crystal	symmetry	case	method	remark	orientationally averaged effective hole mass (harmonic average) [m_0]
W3MoO12	Pmmm, orthorhombic	ε_biax = +0.8% in the (010) plane	DFT-r2SCAN	doubtful	1.696